Simulation summary

When an O atom (bonded to 2 In and 1 Ga; 3.58 Å from the defect) at interstitial H (charge -1; as a hydroxyl; nearest metals Ga at 2.5 Å, Ga at 2.7 Å, In at 2.8 Å, Ga at 3.2 Å and Zn at 3.2 Å) in amorphous InGaZnO4 is calculated with LAK on r²SCAN geometries (remark: such values missed their lab check; a learned potential made the glass; it may ionize in a larger cell; metals trap two of the electrons, and in HSE06 such forms are almost never as stable as charge +1; includes a lasting rearrangement of the glass), the nuclear quadrupole coupling constant C_Q of ¹⁷O is 4.95 MHz.
When an O atom (bonded to 2 In and 1 Zn at 1.95 to 2.11 Å) in amorphous indium-zinc oxide (1:1 In:Zn) (defect-free, quenched sample 1) is calculated with LAK on r²SCAN geometries (remark: such values missed their lab check; a learned potential made the glass), the nuclear quadrupole coupling constant C_Q of ¹⁷O is 3.15 MHz.
We ran HSE06 on r²SCAN geometries on an O atom (bonded to 1 In, 1 Ga and 2 Zn; 3.42 Å from the defect) at interstitial H (charge -1; as H on metal; nearest metals Zn at 1.5 Å, Ga at 2.1 Å, In at 3.3 Å, Zn at 3.4 Å and Ga at 3.5 Å) in a-In–Ga–Zn–O with cation ratio In:Ga:Zn = 1:2:1 (remark: such values missed their lab check; a learned potential made the glass; usually not the lowest form at this charge; includes a lasting rearrangement of the glass) and found that its nuclear quadrupole coupling constant C_Q of ¹⁷O is 3.06 MHz.
We ran LAK on r²SCAN geometries on an O atom (bonded to 3 In and 1 Ga; 2.63 Å from the defect) at an O vacancy holding one H (charge -1; as H on metal; the missing O was bonded to 2 In and 2 Ga; nearest metals In at 2.0 Å, In at 2.3 Å, Ga at 2.3 Å, Ga at 2.3 Å and In at 2.9 Å) in amorphous In-Ga-Zn oxide (In:Ga:Zn = 3:2:1) (remark: such values missed their lab check; a learned potential made the glass; it may ionize in a larger cell; metals trap two of the electrons, and in HSE06 such forms are almost never as stable as charge +1) and found that its nuclear quadrupole coupling constant C_Q of ¹⁷O is 2.03 MHz.
We ran LAK on r²SCAN geometries on an O atom (bonded to 3 In; 3.15 Å from the defect) at an O vacancy (charge 0; the missing O was bonded to 4 In; nearest metals In at 2.1 Å, In at 2.2 Å, In at 2.6 Å, In at 2.7 Å and Zn at 3.3 Å) in amorphous indium-zinc oxide (5:1 In:Zn) (remark: such values missed their lab check; a learned potential made the glass; the structure isn't a minimum in HSE06) and found that its nuclear quadrupole coupling constant C_Q of ¹⁷O is 5.81 MHz.
When an O atom (bonded to 1 In, 1 Ga and 1 Zn; 2.66 Å from the defect) at interstitial H (charge +1; as a hydroxyl; nearest metals Ga at 2.3 Å, In at 2.4 Å, Ga at 2.5 Å, Ga at 2.8 Å and In at 3.0 Å) in a-In–Ga–Zn–O with cation ratio In:Ga:Zn = 2:1:1 is calculated with LAK on r²SCAN geometries (remark: such values missed their lab check; a learned potential made the glass), the nuclear quadrupole coupling constant C_Q of ¹⁷O is -4.35 MHz.
We ran LAK on r²SCAN geometries on an O atom (bonded to 3 In; 3.38 Å from the defect) at interstitial H (charge +1; as a hydroxyl; nearest metals Zn at 2.4 Å, Zn at 2.6 Å, In at 2.7 Å, In at 2.9 Å and Zn at 3.0 Å) in a-In–Ga–Zn–O with cation ratio In:Ga:Zn = 5:1:6 (remark: such values missed their lab check; a learned potential made the glass; the sign means little, as η is near 1) and found that its nuclear quadrupole coupling constant C_Q of ¹⁷O is -2.95 MHz.
When an O atom (bonded to 3 In and 1 Zn; 2.60 Å from the defect) at an O vacancy holding one H (charge -1; as H on metal; the missing O was bonded to 2 In, 1 Ga and 1 Zn; nearest metals Zn at 1.8 Å, In at 1.8 Å, Zn at 2.5 Å, In at 2.7 Å and In at 3.5 Å) in a-In–Ga–Zn–O with cation ratio In:Ga:Zn = 4:1:1 is calculated with LAK on r²SCAN geometries (remark: such values missed their lab check; a learned potential made the glass; it may ionize in a larger cell; metals trap two of the electrons, and in HSE06 such forms are almost never as stable as charge +1), the nuclear quadrupole coupling constant C_Q of ¹⁷O is -3.04 MHz.
When an O atom (bonded to 4 In; 3.94 Å from the defect) at an O vacancy (charge 0; the missing O was bonded to 3 In and 1 Zn; nearest metals In at 1.8 Å, Zn at 1.8 Å, In at 2.5 Å, In at 3.1 Å and Zn at 3.6 Å) in amorphous In-Ga-Zn oxide (In:Ga:Zn = 4:2:3) is calculated with HSE06 on r²SCAN geometries (remark: such values missed their lab check; a learned potential made the glass), the nuclear quadrupole coupling constant C_Q of ¹⁷O is 2.29 MHz.
When an O atom (bonded to 1 Ga and 2 Zn; 2.77 Å from the defect) at interstitial H (charge -1; as H on metal; nearest metals Zn at 1.7 Å, Zn at 1.7 Å, Zn at 2.8 Å, Ga at 2.8 Å and Zn at 3.1 Å) in amorphous Ga-Zn oxide (Ga:Zn = 1:2) is calculated with HSE06 on r²SCAN geometries (remark: such values missed their lab check; a learned potential made the glass; usually not the lowest form at this charge), the nuclear quadrupole coupling constant C_Q of ¹⁷O is 4.96 MHz.
We ran LAK on r²SCAN geometries on an O atom (bonded to 2 Ga and 1 Zn; 2.77 Å from the defect) at an O vacancy (charge 0; the missing O was bonded to 2 Ga and 2 Zn; nearest metals Zn at 1.6 Å, Ga at 1.6 Å, Zn at 2.2 Å, Ga at 2.3 Å and Ga at 3.2 Å) in amorphous gallium-zinc oxide (5:1 Ga:Zn) (remark: such values missed their lab check; a learned potential made the glass) and found that its nuclear quadrupole coupling constant C_Q of ¹⁷O is 5.42 MHz.
We ran r²SCAN on an O atom (bonded to 1 In and 2 Ga; 2.80 Å from the defect) at interstitial H (charge -1; as H on metal; nearest metals In at 1.8 Å, In at 2.0 Å, Ga at 2.8 Å, In at 3.0 Å and Ga at 3.1 Å) in amorphous indium-gallium oxide (3:1 In:Ga) (remark: such values missed their lab check; a learned potential made the glass; usually not the lowest form at this charge) and found that its nuclear quadrupole coupling constant C_Q of ¹⁷O is 5.70 MHz and its η_Q is 0.26.
When an O atom (bonded to 2 In, 1 Ga and 1 Zn; 3.37 Å from the defect) at an O vacancy (charge 0; the missing O was bonded to 3 In and 1 Ga; nearest metals Ga at 1.8 Å, In at 2.0 Å, In at 2.4 Å, In at 2.5 Å and Ga at 3.5 Å) in amorphous In-Ga-Zn oxide (In:Ga:Zn = 2:1:2) is calculated with HSE06 on r²SCAN geometries (remark: such values missed their lab check; a learned potential made the glass), the nuclear quadrupole coupling constant C_Q of ¹⁷O is 2.22 MHz.
When an O atom (bonded to 4 In; 3.60 Å from the defect) at an O vacancy (charge +2; the missing O was bonded to 3 In; nearest metals In at 2.3 Å, In at 2.6 Å, In at 2.6 Å, Zn at 2.9 Å and In at 2.9 Å) in a-In–Ga–Zn–O with cation ratio In:Ga:Zn = 5:1:3 is calculated with HSE06 on r²SCAN geometries (remark: such values missed their lab check; a learned potential made the glass), the nuclear quadrupole coupling constant C_Q of ¹⁷O is 3.74 MHz.
We ran HSE06 on r²SCAN geometries on an O atom (bonded to 2 Ga and 1 Zn; 2.67 Å from the defect) at interstitial H (charge -1; as a hydroxyl; nearest metals Ga at 2.5 Å, Ga at 2.5 Å, Zn at 2.6 Å, Zn at 2.7 Å and Ga at 3.1 Å) in amorphous gallium-zinc oxide (2:1 Ga:Zn) (remark: such values missed their lab check; a learned potential made the glass; metals trap two of the electrons, and in HSE06 such forms are almost never as stable as charge +1; includes a lasting rearrangement of the glass) and found that its nuclear quadrupole coupling constant C_Q of ¹⁷O is 5.48 MHz.
When an O atom (bonded to 2 In and 1 Ga at 1.83 to 2.09 Å) in amorphous indium-gallium oxide (1:2 In:Ga) (defect-free, quenched sample 2) is calculated with LAK on r²SCAN geometries (remark: such values missed their lab check; a learned potential made the glass), the nuclear quadrupole coupling constant C_Q of ¹⁷O is 4.01 MHz.
When an O atom (bonded to 3 In and 1 Zn; 3.87 Å from the defect) at interstitial H (charge -1; as H on metal; nearest metals Zn at 1.7 Å, In at 2.0 Å, Zn at 2.7 Å, In at 2.8 Å and In at 3.2 Å) in amorphous In-Zn oxide (In:Zn = 2:1) is calculated with LAK on r²SCAN geometries (remark: such values missed their lab check; a learned potential made the glass; usually not the lowest form at this charge), the nuclear quadrupole coupling constant C_Q of ¹⁷O is 1.90 MHz.
When an O atom (bonded to 4 Zn; 3.74 Å from the defect) at interstitial H (charge +1; as a hydroxyl; nearest metals Zn at 2.3 Å, Zn at 2.4 Å, Zn at 2.4 Å, Zn at 2.6 Å and Zn at 2.7 Å) in amorphous In-Ga-Zn oxide (In:Ga:Zn = 1:1:4) is calculated with LAK on r²SCAN geometries (remark: such values missed their lab check; a learned potential made the glass; includes a lasting rearrangement of the glass), the nuclear quadrupole coupling constant C_Q of ¹⁷O is -2.06 MHz.
We ran r²SCAN on an O atom (bonded to 3 In and 1 Zn at 1.99 to 2.39 Å) in a-In–Ga–Zn–O with cation ratio In:Ga:Zn = 3:1:2 (defect-free, quenched sample 6) (remark: such values missed their lab check; a learned potential made the glass) and found that its nuclear quadrupole coupling constant C_Q of ¹⁷O is -1.71 MHz and its η_Q is 0.69.
When an O atom (bonded to 3 In; 1.92 Å from the defect) at interstitial H (charge -1; as a hydroxyl; nearest metals Ga at 2.4 Å, In at 2.8 Å, In at 3.0 Å, In at 3.1 Å and In at 3.1 Å) in amorphous In-Ga-Zn oxide (In:Ga:Zn = 10:1:1) is calculated with r²SCAN (remark: such values missed their lab check; a learned potential made the glass; metals trap two of the electrons, and in HSE06 such forms are almost never as stable as charge +1; includes a lasting rearrangement of the glass), the nuclear quadrupole coupling constant C_Q of ¹⁷O is 3.67 MHz and the η_Q is 0.62.
When an O atom (bonded to 4 In; 2.87 Å from the defect) at interstitial H (charge +1; as a hydroxyl; nearest metals In at 2.6 Å, In at 2.6 Å, In at 2.8 Å, In at 2.8 Å and In at 3.5 Å) in amorphous In2O3 is calculated with LAK on r²SCAN geometries (remark: such values missed their lab check; a learned potential made the glass), the nuclear quadrupole coupling constant C_Q of ¹⁷O is -1.81 MHz.